Task: estimate the DD-PBE0 on HSE06 geometries result for an oxygen divacancy (v_O–v_O) in low quartz (silicon(IV) oxide) (spin-1/2 center with charge +1 and roughly C1 symmetry) (remark: this charge is never the stable one).
Answer: total oxygen spin population 0.21 electrons and total silicon spin population 0.79 electrons